First-principles data

Q: What does v2-sregTM give for V2Mo2S3Te5 (P3m1, trigonal)?
A: The N(E) within ~0.4 eV of E_F is 0.333 states/eV per atom, the electron spin polarization in an energy window around E_F is -10.64 % and the maximum site-projected spin moment is 0.945 Bohr magnetons.

Task: estimate the MS1 result for Mg5Rh4Pd (P4/mmm).
Answer: N(E) within ~0.2 eV of E_F 0.401 states/eV per atom

Q: What does GGA-PBEsol give for Ru3V5 (Cmmm, orthorhombic)?
A: The atomic volume is 13.0 Å3/atom.

Task: estimate the GGA-PBEsol result for Au3Na2KC6 (C2/m, monoclinic).
Answer: bulk modulus 45 GPa

Task: estimate the TM result for the (010) face of Sn2SrRb2Se4 (C2/m, monoclinic) (8.4 Å film).
Answer: E_vac − E_VBM 4.00 eV

Task: estimate the HSE result for Hf3ZrIn4N8 (I4mm) (remark: doubtful: it includes the strain energy of another functional's geometry).
Answer: ΔE_mix vs. P4/nmm HfInN2 and P4/nmm ZrInN2 -1.405 meV per atom

Task: estimate the r²SCAN result for a neutral Sn vacancy in CaZnSn (F-43m) (24-atom cell).
Answer: N(E) within ~0.4 eV of E_F 0.195 states/eV per atom

Q: What does LDA give for the neutral Sn self-interstitial (Sn_i) in ordered Sn0.6Ge0.4Se2 (P-1, triclinic) (30-atom cell, from the pure elements) (remark: doubtful: it includes the strain energy of another functional's geometry)?
A: The formation energy is -1.02 eV.

Task: estimate the GGA-PBEsol result for a neutral Pt vacancy (V_Pt) (site 2 of 4) in InZn2Pt9 (P4/mmm, tetragonal) (24-atom cell).
Answer: N(E) within ~0.4 eV of E_F 0.754 states/eV per atom

Q: What does HSE give for the (110) face of InRuZrSc (P4mm, tetragonal) (4.5 Å film) (remark: doubtful)?
A: The work function φ is 3.91 eV.

Task: estimate the r²SCAN result for the (100) surface of Ba4Ag2O (P21/m) (14.6 Å film).
Answer: average nearest-neighbor distance 2.730 Å, film thickness (nucleus to nucleus) 14.36 Å and min. internuclear distance 2.405 Å

Task: estimate the r²SCAN result for magnesium sulphide (MgS) (Cmc21, orthorhombic).
Answer: elastic Debye temperature θ_D 377.7 K

Q: What does LDA give for a neutral Sb vacancy (site 1 of 2) in GaAlSb2 (C222) (24-atom cell) (remark: doubtful)?
A: The net magnetic moment of the simulation cell (spin only) is 0.260 Bohr magnetons and the maximum site-projected spin moment is 0.021 Bohr magnetons.

Task: estimate the r²SCAN result for Sr substituting for K in K2HfTaO6 (Fm-3m) (1 in 8).
Answer: N(E) within ~0.4 eV of E_F 0.420 states/eV per atom

Task: estimate the HSE result for neutral interstitial Xe (Xe_i) in TaTi3C2 (R-3m, rhombohedral) (24-atom cell, from the pure elements) (remark: doubtful: it includes the strain energy of another functional's geometry).
Answer: formation energy 9.18 eV

Task: estimate the PBEsol+U result for the (100) face of NpOSe (P4/nmm, tetragonal) (9.5 Å film).
Answer: E_vac − E_VBM 5.10 eV

Q: What does r²SCAN give for Cu8La4Ge2SbP5 (Fmm2, orthorhombic)?
A: The mean nearest-neighbour (NN) distance of phosphorus for a coordination number of 4 is 2.423 Å.

Task: estimate the rVV10 result for Te-site Cl (Cl_Te) in MoNbSe3Te (P-3m1, trigonal) (1 in 6).
Answer: N(E) within ~0.4 eV of E_F 0.432 states/eV per atom

Q: What does GGA-PBEsol give for scandium polonide (ScPo) (P63/mmc, hexagonal)?
A: The N(E) within ~0.2 eV of E_F is 0.932 states/eV per atom.

Task: estimate the GGA-PBEsol result for a (110) thin film of CuGeP2 (about 8 Å thick (on the ordered crystal's own axes), with Sb for the outermost P).
Answer: average nearest-neighbor distance 2.279 Å, thickness between the outermost atoms 6.937 Å and minimum distance d_min from a substitution site to any atom in the rest of the slab 2.527 Å

Task: estimate the HSE result for a neutral Sc vacancy (V_Sc) in AgScSe2 (P-421m, tetragonal) (32-atom cell, from the pure elements) (remark: doubtful: it includes the strain energy of another functional's geometry).
Answer: formation energy 7.15 eV

Q: What does HSE give for the (110) face of Bi2Pt2HfMg (I-42d, tetragonal) (4.6 Å film)?
A: The E_vac − E_VBM is 4.14 eV.

Task: estimate the r²SCAN result for Te-site P (P_Te) (site 2 of 2) in Y4SiSbTe2 (P2/m, monoclinic) (8.33% P).
Answer: N(E) within ~0.4 eV of E_F 0.244 states/eV per atom

Task: estimate the BEEF-vdW result for a 2D form of diarsenic trioxide (As2O3) (C2, monoclinic) (3 layers).
Answer: CBM effective mass 1.80 m₀

Task: estimate the HSE result for the (010) face of monoclinic wolframite-type copper(II) tungstate (5.5 Å film) (remark: not the ground state).
Answer: average nearest-neighbor distance 1.852 Å, film thickness (nucleus to nucleus) 4.118 Å and min. internuclear distance 1.767 Å

Q: What does GGA-PBEsol give for a (001) thin film of RuMgO4 (about 10 Å thick (on the ordered crystal's own axes)) (remark: doubtful: the cells may be in different spin or electronic states, so their differences needn't come from the stated change)?
A: The N(E) within ~0.2 eV of E_F is 0.682 states/eV per atom.

Task: estimate the TM result for Pt2HfMgSr (I-4m2, tetragonal) (remark: doubtful: it includes the strain energy of another functional's geometry).
Answer: formation energy per atom -0.65 eV per atom

Task: estimate the HSE result for the (001) face of NiZrSi2 (Cmcm, orthorhombic) (9.6 Å film) (remark: doubtful: it includes the strain energy of another functional's geometry).
Answer: surface energy per unit area 1.63 J m-2

Task: estimate the r2SCAN+SOC result for CuLuAs2 (P4/nmm, tetragonal).
Answer: N(E) within ~0.2 eV of E_F 0.192 states/eV per atom

Q: What does PET-OMat-S (machine-learned potential) give for a neutral Rh vacancy (V_Rh) in Rh2La3 (R-3, rhombohedral) (30-atom cell, Rh-rich)?
A: The formation energy is 1.85 eV.

Q: What does HISS+SOC give for the (110) face of AgFeSc2 (P4/mmm, tetragonal) (4.4 Å film) (remark: doubtful)?
A: The calculated E_gap is 0.00 eV.

Q: What does r²SCAN give for the (101) face of ordered W1.5Mo0.5Cr (P4/mmm, tetragonal) (8.7 Å film)?
A: The average nearest-neighbor distance is 2.540 Å, the film thickness (nucleus to nucleus) is 7.335 Å and the min. internuclear distance is 2.465 Å.